Calculated properties

Within GGA-PBEsol, tetragonal AlB3N4 (P-4m2, No. 115) (uniaxially strained by +1.5% along [110]) is found to have a volume of 7.0 Å³ per atom.
Within optB88-vdW, orthorhombic AgRhF4 (Cmmm, No. 65) is found to have a volume of 14.6 Å³ per atom.
tetragonal ordered AlAs0.6Sb0.4 (I-4m2, No. 119) was studied in PET-OMAD-S+D3(BJ) (machine-learned potential), where its volume equals 24.5 Å³ per atom.
rhombohedral ordered Na2S0.5Se0.5 (R-3m, No. 166) was studied in r²SCAN, where its lattice thermal conductivity (κ_xx + κ_yy + κ_zz)/3 at 300 K equals 3.292 W m-1 K-1, its basal-plane (⊥ c) lattice thermal conductivity at T = 300 K equals 3.348 W m-1 K-1, its c-axis phonon thermal conductivity κ_ph at T = 300 K equals 3.180 W m-1 K-1 and its isotropic average of the lattice thermal conductivity tensor at 300 K in the absence of isotopic disorder equals 3.315 W m-1 K-1.
Within HSE, rhombohedral Na2Li2CaP2 (R-3m, No. 166) is found to have a calculated E_g (direct) of 2.068 eV.
In the lab, TiGe (orthorhombic, Pmm2) shows a density of 5.86 g/cm³. Within r²SCAN, orthorhombic TiGe (Cmcm, No. 63) is found to have a density of 6.263 g/cc, a mean nearest-neighbour (NN) spacing of 2.560 angstrom, a lattice parameter a of 3.620 angstrom, a length of lattice vector b of 9.565 angstrom, a cell length c of 3.691 angstrom and an average of the 7 shortest interatomic distances from the Ti site of 2.681 angstrom.
Within HSE, SrHg2Ga2 (I4/mmm) is found to have a lowest zone-centre optic mode frequency (negative when imaginary) of 25.37 cm^-1.
InAl2P2Bi (Cm) was studied in DFT-LDA, where its bulk modulus B_0 equals 67 GPa.